## HoCuAl (P-62m), (11-20) surface
r²SCAN results
surface formation energy: 1.51 J/m^2

## Th2Zn17-type Sm₂Fe₁₅Al₂, (21-31) facet
r²SCAN results
surface formation energy: 1.94 J/m^2

## Sc5Te6 (C2/m), (131) surface
r²SCAN results
surface formation energy: 0.37 J/m^2

## Fe3 Ir1 (Fm-3m, cubic), (311) facet
r²SCAN results
surface formation energy: 2.75 J/m^2

## In5 Pd7 (C2/m, monoclinic), (40-1) facet
r²SCAN results
surface formation energy: 1.07 J/m^2

## perovskite barium uranate(IV) (Pnma, orthorhombic), (101) facet
r2SCAN+rVV10 results
surface formation energy: 0.95 J/m^2

## Al1 O4 Si1 Tl1 (P2₁/c, monoclinic), (010) facet
r2SCAN+rVV10 results
surface formation energy: 0.71 J/m^2

## Cu2 Hf3 Os1 (P4/mmm, tetragonal), (102) facet
r²SCAN results
surface formation energy: 2.15 J/m^2